{"compound": "Mg4InGaNb2N8", "space_group": "Pm", "method": "DFT (PBEsol)", "frequency of the lowest Γ-point optical mode (negative values denote imaginary frequencies) [cm^-1]": 105.4, "⟨ε∞⟩": 5.877, "zero-frequency electronic refractive index (directional average)": 2.424}
{"compound": "Na4Ni3Pd3", "space_group": "Cm, No. 8", "method": "hybrid DFT (HSE06)", "remark": "doubtful", "atomic volume [Å³ per atom]": 19.9}